DFT results

We ran HSE on cubic AlIr2Ti in #225 and found that its volume is 14.2 Å³/atom. We ran rMS-RPBEl on layered perovskite MnRb2F4 (remark: not the ground state) and found that its largest spin moment on one atom is 4.635 μB. We ran HSE on tetragonal Na4Fr4Te3Se in #107 (ε = +3% along [110], all other strain components zero) (remark: without LO-TO splitting) and found that its highest zone-center phonon frequency is 176 cm-1. When CaCd2PdPt in Cmcm is calculated with MVS (remark: doubtful), the density of states within about 0.2 eV of the Fermi level is 0.320 states/eV per atom.